{"compound": "amorphous In-Ga mixed oxide with a molar In-to-Ga ratio of 1:2", "system": "24 In atoms, defect-free, quenched sample 4", "method": "DFT (r2SCAN)", "remark": "not checked against measurements; a learned potential made the glass", "standard deviation of the initial-state In 1s core-level shift across atoms [eV]": 0.26, "min. In 1s ΔEB (initial state, vs. mean) [eV]": -0.58, "highest In 1s binding energy shift from the atoms' average in the initial-state approximation [eV]": 0.53}